Calculated properties

monoclinic niobium vanadium oxide (NbV3O10) (Pm, monoclinic) was studied in r²SCAN+D3(BJ) (remark: doubtful: the cell and its end members may not have kept one structure), where its V2O5–Nb2O5 mixing energy (P21/m endmembers as reference) equals 14.42 meV atom⁻¹.

Within LDA+U, NbVO5 (P21/m) (remark: doubtful: it includes the strain energy of another functional's geometry) is found to have a V2O5–Nb2O5 mixing energy (P21/m endmembers as reference) of 32.98 meV atom⁻¹.